DFT-r2SCAN gives rhombohedral Y8CSe3S4 [R-3m, No. 166] a number of electrons in occupied 4d states per Y atom of 2.1, a number of electrons in occupied 2p states per C atom of 3.4, an E_F-referenced center of mass of the occupied C 2p partial DOS of -2.62 eV, a number of electrons in occupied 4p states per Se atom of 4.6, an E_F-referenced center of mass of the occupied Se 4p partial DOS of -5.08 eV and a number of electrons in occupied 3p states per S atom of 4.7.

DFT-HSE06 predicts that trigonal Rb3Ag2ZnF9 [P-3m1, No. 164] has a calculated band gap of 0.37 eV.

DFT-r2SCAN gives monoclinic Sc2S3 [C2/c, No. 15] a C44 of 56.1 GPa, a C55 of 46.5 GPa, a C66 of 37.9 GPa, a C15 of -4.2 GPa, a C25 of 14.6 GPa and a C35 of 1.9 GPa.

DFT-r2SCAN predicts that hexagonal LaRh3Pd2 [P6/mmm, No. 191] has a hyperbolic window width of 0.00 eV and an average interband ε₂ between 800 and 2500 nm of 48.

DFT-r2SCAN gives Pd14AuIn [Amm2] a number of electrons in occupied 5p states per In atom of 2.0 and an E_F-referenced center of mass of the occupied In 5p partial DOS of -3.94 eV.

r2SCAN+rVV10 predicts that monoclinic CuCrP2Se6 [C2, No. 5] has an effective hole mass in the layer plane of 1.3 m_e, a valence band DOS mass of 1.3 m_e, an effective valence band density of states (300 K) of 3.8e+19 cm⁻³, a valence-band separation E_v1 − E_v2 within the VBM spin channel of 0.13 eV and an energy spacing ΔE between the α- and β-spin valence-band tops of 0.06 eV.

DFT-r2SCAN predicts that Ni2Cu3Al [Cmmm] has an E_f of -0.20 eV/atom.

DFT-r2SCAN gives monoclinic Pd8AuP2 [C2/m, No. 12] a number of electrons in occupied 4d states per Pd atom of 9.2, an E_F-referenced center of mass of the occupied Pd 4d partial DOS of -2.94 eV, a number of electrons in occupied 5d states per Au atom of 9.7, an E_F-referenced center of mass of the occupied Au 5d partial DOS of -3.86 eV, a number of electrons in occupied 3p states per P atom of 3.4 and an E_F-referenced center of mass of the occupied P 3p partial DOS of -5.63 eV.

DFT-r2SCAN gives cubic MoFe4Rh [F-43m, No. 216] a mean atomic volume of 12.6 Å3/atom.

DFT-HSE06 gives CaCuF6 [P-1] a calculated band gap of 2.09 eV.

DFT-r2SCAN gives tetragonal SrGa2Al2 [I4/mmm, No. 139] a closest Ga–Ga contact distance of 2.55 Å, a nearest-neighbour Ga–Al distance of 2.63 Å and a nearest-neighbour Sr–Ga distance of 3.34 Å.

DFT-r2SCAN gives Ti3Zn3C [Fd-3m] a mean Bader effective charge Q_B of Ti of 1.38 e, a mean Bader effective charge Q_B of Zn of -0.65 e and a mean Bader effective charge Q_B of C of -2.21 e.